{"formula": "monoclinic TiCu₃O₄", "sg": "Cm", "xc": "HISS", "calculated band gap [eV]": 0.00, "lab value": "TiCu3O4 (phase not stated): optical gap 2.15 eV ((Ahν)^1/2 plot, UV-Vis DRS Tauc plot)"}